DFT results

Calculations on Ag3Cu3Sn2 in Amm2 (+1% (010) biaxial strain) with PBE (remark: doubtful) yield an E(ε) − E(0) of 0.691 meV atom⁻¹.
With PET-OMat-S (machine-learned potential), we obtain for CoNiSb6 in C2/m (-1% (001) biaxial strain) an E(ε) − E(0) of 2.367 meV atom⁻¹ and a half-trace of the in-plane stress tensor (compression negative) of -1.581 GPa.
Calculations on TiSiN2O in Cc (+2.4% biaxial strain in the (001) plane) with PBEsol yield an E(ε) − E(0) of 10.75 meV atom⁻¹ and a half-trace of the in-plane stress tensor (compression negative) of 5.097 GPa.
Calculations on KAgAlF5 in Pmmm (sheared by +1.12% between the [001] and [100] axes) with PBEsol yield an E(ε) − E(0) of 0.079 meV atom⁻¹ and a shear stress σs of 0.151 GPa.
With PBE+U, we obtain for HfTiV2O8 in Pm (+2.4% (010) biaxial strain) (remark: doubtful: it includes the strain energy of another functional's geometry) an E(ε) − E(0) of -1.495 meV atom⁻¹.
Calculations on SiGe in Pmma (-1% biaxial strain in the (010) plane) with PBEsol yield an E(ε) − E(0) of 2.509 meV atom⁻¹ and a half-trace of the in-plane stress tensor (compression negative) of -1.853 GPa.
Calculations on Bi2Te2Se in R-3m (-3% (0001) biaxial strain) with SevenNet-0+D3(BJ) (machine-learned potential) yield an E(ε) − E(0) of 9.334 meV atom⁻¹ and a half-trace of the in-plane stress tensor (compression negative) of -1.589 GPa.
With RPBE, we obtain for Cd6HgTe7 in R3m (under uniaxial strain of +1.5% in the [0001] direction) an E(ε) − E(0) of 0.969 meV atom⁻¹ and a uniaxial normal stress (compression negative) of 0.589 GPa.
With GFN1-xTB (tight binding), we obtain for In2AlGaN4 in Cm (+0.5% biaxial strain in the (100) plane) an E(ε) − E(0) of 0.379 meV atom⁻¹ and a half-trace of the in-plane stress tensor (compression negative) of 0.802 GPa.
With r²SCAN, we obtain for Ti4PtNi3Si4 in Pm (-2.4% (001) biaxial strain) an E(ε) − E(0) of 18.14 meV atom⁻¹ and a half-trace of the in-plane stress tensor (compression negative) of -9.313 GPa.
With r²SCAN, we obtain for Li2SbNbO6 in R-3 (under uniaxial strain of +1% in the [11-20] direction) (remark: doubtful: it includes the strain energy of another functional's geometry) an E(ε) − E(0) of 0.860 meV atom⁻¹.
With PET-MAD-S 1.6 (machine-learned potential), we obtain for BaPb3 in R-3m (under uniaxial strain of -2% in the [0001] direction) an E(ε) − E(0) of 1.940 meV atom⁻¹ and a uniaxial normal stress (compression negative) of -0.928 GPa.